Simulation summary

Ti₂ZrC₃ (Immm), sheared by +3.6% between the [100] and [001] axes / DFT (LDA) / mean density of states in a window of roughly ±0.2 eV centred on E_F: 0.155 states/eV per atom
In₅Cu₂ (C2/m) / OFR2 / mean density of states in a window of roughly ±0.2 eV centred on E_F: 0.403 states/eV per atom